| Compound | Symmetry | Theory | Computed widest band gap in the vicinity of the Fermi level [eV] | Computed energy gap between occupied and unoccupied states [eV] |
|---|---|---|---|---|
| triclinic ZrCl4 (zirconium tetrachloride) | #2 | PBE0 | 5.599 | 5.599 |